Simulation summary

Crystal & System & Theory & Remark & Result \\
\hline
the gas-phase protolysis WOF4 + (CH3)3CNH2 → WO((CH3)3CNH)F3 + HF & - & ωB97X-D3(BJ) & - & entropy of reaction at 298 K and 1 bar -26.6 J/(mol K); ZPE contribution to the enthalpy of reaction -8.4 kJ/mol \\
protolytic elimination of HF from W(OH)₃F₃ + H₂O to form W(OH)₄F₂ in the gas phase & - & ωB97X-D3(BJ) & - & entropy of reaction at 298 K and 1 bar 0.6 J/(mol K); ZPE contribution to the enthalpy of reaction -1.5 kJ/mol \\
metathesis reaction WOCl$_4$ + In(CH$_3$)$_3$ → WO(CH$_3$)Cl$_3$ + In(CH$_3$)$_2$Cl in the gas phase & - & ωB97X-D3(BJ) & - & entropy of reaction at 298 K and 1 bar 1.0 J/(mol K); ZPE contribution to the enthalpy of reaction 5.2 kJ/mol \\
reaction ZnCl$_2$ + CH$_3$CH(CH$_3$)OH → Zn(CH$_3$CH(CH$_3$)O)Cl + HCl in the gas phase & - & ωB97X-D3(BJ) & - & entropy of reaction at 298 K and 1 bar -10.4 J/(mol K); ZPE contribution to the enthalpy of reaction -12.2 kJ/mol \\
Ga(C$_2$H$_5$)$_3$ + CH$_3$C(O)OH → Ga(CH$_3$C(O)O)(C$_2$H$_5$)$_2$ + C$_2$H$_6$ (protonolysis, gas phase) & - & ωB97X-D3(BJ) & - & entropy of reaction at 298 K and 1 bar -36.8 J/(mol K); ZPE contribution to the enthalpy of reaction 3.2 kJ/mol \\
the gas-phase ligand exchange Rh(acac)(cod) + SiCl4 → Rh(cod)Cl + SiCl3OC(CH3)(CHC(CH3)(O)) & acac: acetylacetonate, cod: 1,5-cyclooctadiene & ωB97X-D3(BJ) & - & entropy of reaction at 298 K and 1 bar 32.6 J/(mol K); ZPE contribution to the enthalpy of reaction -0.1 kJ/mol \\
the gas-phase oxidative addition RhCp(CO) + HF → RhHCpF(CO) & - & ωB97X-D3(BJ) & - & entropy of reaction at 298 K and 1 bar -145.1 J/(mol K); ZPE contribution to the enthalpy of reaction 7.9 kJ/mol \\
the gas-phase silylation GeH4 + SiH2Cl2 → GeH3SiHCl2 + H2 & - & ωB97X-D3(BJ) & - & entropy of reaction at 298 K and 1 bar -9.8 J/(mol K); ZPE contribution to the enthalpy of reaction -11.5 kJ/mol \\
gas-phase reaction MoCl5 + Si(CH3)(OSiH3)3 → Mo(CH3)Cl4 + SiCl(OSiH3)3 & second reactant: a molecular model of a methyl; surface modeled: a low-k organosilicate & ωB97X-D3(BJ) & - & entropy of reaction at 298 K and 1 bar 21.8 J/(mol K) \\
gas-phase ligand exchange Ir(Me-amd)(CO)2 + AlCl3 → IrCl(CO)2 + Al(Me-amd)Cl2 & Me-amd: N,N'-dimethylacetamidinate & ωB97X-D3(BJ) & - & entropy of reaction at 298 K and 1 bar 10.4 J/(mol K); ZPE contribution to the enthalpy of reaction 0.5 kJ/mol \\
gas-phase conversion of Al(CH$_3$)$_2$Cl to Al(CH$_3$)$_2$Br via protonolysis by HBr with release of HCl & - & ωB97X-D3(BJ) & - & entropy of reaction at 298 K and 1 bar -1.4 J/(mol K); ZPE contribution to the enthalpy of reaction 1.0 kJ/mol \\
gas-phase ligand exchange PtH(CH3)2Cp + AlH3 → PtH2(CH3)Cp + AlH2(CH3) & - & ωB97X-D3(BJ) & - & entropy of reaction at 298 K and 1 bar 21.3 J/(mol K); ZPE contribution to the enthalpy of reaction 1.9 kJ/mol \\
the gas-phase insertion W(CH3)6 + SiH2 → W(SiH2CH3)(CH3)5 & - & ωB97X-D3(BJ) & - & entropy of reaction at 298 K and 1 bar -155.9 J/(mol K); ZPE contribution to the enthalpy of reaction 17.8 kJ/mol \\
the gas-phase protolysis WO2(OH)Cl + H2O → WO2(OH)2 + HCl & - & ωB97X-D3(BJ) & - & entropy of reaction at 298 K and 1 bar -10.1 J/(mol K); ZPE contribution to the enthalpy of reaction -7.4 kJ/mol \\
gas-phase protolysis NiCp2 + PH3 → Ni(PH2)Cp + CpH & - & ωB97X-D3(BJ) & - & entropy of reaction at 298 K and 1 bar 58.6 J/(mol K); ZPE contribution to the enthalpy of reaction 5.6 kJ/mol \\
gas-phase protolysis Ti(N(CH3)2)3Cp + HCOOH → Ti(N(CH3)2)2(HCOO)Cp + HN(CH3)2 & - & ωB97X-D3(BJ) & - & entropy of reaction at 298 K and 1 bar -15.3 J/(mol K); ZPE contribution to the enthalpy of reaction 5.4 kJ/mol \\
gas-phase silylation Ru(Me-amd)2(CO)2 + SiH2Cl2 → Ru(Me-amd)(SiHCl2)(CO)2 + HMe-amd & HMe-amd: N,N'-dimethylacetamidine, Me-amd: N,N'-dimethylacetamidinate & ωB97X-D3(BJ) (ωB97X-V for some structures) & - & entropy of reaction at 298 K and 1 bar 16.7 J/(mol K); ZPE contribution to the enthalpy of reaction 7.8 kJ/mol \\
gas-phase ligand exchange Co(tmeda)Cl2 + AlI3 → Co(tmeda)ClI + AlClI2 & tmeda: tetramethylethylenediamine & ωB97X-D3(BJ) & - & entropy of reaction at 298 K and 1 bar 12.3 J/(mol K); ZPE contribution to the enthalpy of reaction 0.7 kJ/mol \\
gas-phase reaction Hf(CH3O)3Cp + SiF(OH)(OSiH3)2 → Hf(OSiF(OSiH3)2)(CH3O)3 + CpH & second reactant: a molecular model of a silanol beside a fluoride; surface modeled: silica & ωB97X-D3(BJ) & - & entropy of reaction at 298 K and 1 bar -43.0 J/(mol K) \\
gas-phase conversion of WH$_3$Br$_2$ to WH$_4$Br via protonolysis by H$_2$ with release of HBr & - & ωB97X-D3(BJ) & - & entropy of reaction at 298 K and 1 bar 30.0 J/(mol K); ZPE contribution to the enthalpy of reaction 3.8 kJ/mol \\
protonolysis channel of the gas-phase RhCl(PF₃)₂ + CH₃CH(CH₃)OH reaction leading to Rh(CH₃CH(CH₃)O)(PF₃)₂ + HCl & - & ωB97X-D3(BJ) & - & entropy of reaction at 298 K and 1 bar -41.1 J/(mol K); ZPE contribution to the enthalpy of reaction -14.1 kJ/mol \\
the gas-phase protolysis Ga(C2H5)3 + HBr → Ga(C2H5)2Br + C2H6 & - & ωB97X-D3(BJ) & - & entropy of reaction at 298 K and 1 bar 1.7 J/(mol K); ZPE contribution to the enthalpy of reaction 15.1 kJ/mol \\
the gas-phase oxidative addition Cu(hfac) + CH3OH → CuH(CH3O)(hfac) & hfac: hexafluoroacetylacetonate & ωB97X-D3(BJ) & a species has a lower, rearranged form & entropy of reaction at 298 K and 1 bar -166.1 J/(mol K); ZPE contribution to the enthalpy of reaction -2.9 kJ/mol \\
gas-phase reaction H2O + SiCl(OSiH3)3 → HCl + Si(OH)(OSiH3)3 & second reactant: a molecular model of a chloride; surface modeled: silica & ωB97X-D3(BJ) & - & entropy of reaction at 298 K and 1 bar 1.9 J/(mol K) \\
the gas-phase ligand exchange Ti(N(CH3)2)2Cl2 + Al(CH3)3 → Ti(N(CH3)2)2(CH3)Cl + Al(CH3)2Cl & - & ωB97X-D3(BJ) & - & entropy of reaction at 298 K and 1 bar 6.6 J/(mol K); ZPE contribution to the enthalpy of reaction -0.2 kJ/mol \\
gas-phase silylation Co(acac)2 + Si2H6 → Co(SiH3)(acac) + SiH3OC(CH3)(CHC(CH3)(O)) & acac: acetylacetonate & ωB97X-D3(BJ) & - & entropy of reaction at 298 K and 1 bar 41.9 J/(mol K); ZPE contribution to the enthalpy of reaction 3.2 kJ/mol \\
the gas-phase ligand exchange Ru(EtCp)(dmpd) + AlCl3 → Ru(dmpd)Cl + Al(EtCp)Cl2 & dmpd: 2,4-dimethylpentadienyl & ωB97X-D3(BJ) & - & entropy of reaction at 298 K and 1 bar 35.8 J/(mol K); ZPE contribution to the enthalpy of reaction -1.6 kJ/mol \\
the gas-phase protolysis Zn(C2H5)2 + (CH3)3CNH2 → Zn((CH3)3CNH)(C2H5) + C2H6 & - & ωB97X-D3(BJ) & - & entropy of reaction at 298 K and 1 bar -18.8 J/(mol K); ZPE contribution to the enthalpy of reaction -1.6 kJ/mol \\
gas-phase protolysis MoH2(EtCp)2 + HCl → MoH2(EtCp)Cl + EtCpH & EtCpH: 1-ethylcyclopentadiene & ωB97X-D3(BJ) & - & entropy of reaction at 298 K and 1 bar 65.1 J/(mol K); ZPE contribution to the enthalpy of reaction 4.9 kJ/mol \\
gas-phase conversion of ScBr$_3$ to Sc(PH$_2$)Br$_2$ via protonolysis by PH$_3$ with release of HBr & - & ωB97X-D3(BJ) & - & entropy of reaction at 298 K and 1 bar 23.6 J/(mol K); ZPE contribution to the enthalpy of reaction -8.4 kJ/mol \\
the gas-phase abstraction Pt(acac)2 + CH3 → Pt(CH3C(O)CHC(CH2)O)(acac) + CH4 & acac: acetylacetonate & ωB97X-D3(BJ) & - & entropy of reaction at 298 K and 1 bar -0.8 J/(mol K); ZPE contribution to the enthalpy of reaction 4.7 kJ/mol \\
B(CH$_2$)(CH$_3$)$_2$ + CHF$_3$ abstraction channel of the gas-phase B(CH$_3$)$_3$ + CF$_3$ reaction & - & ωB97X-D3(BJ) & - & entropy of reaction at 298 K and 1 bar 3.0 J/(mol K); ZPE contribution to the enthalpy of reaction 2.5 kJ/mol \\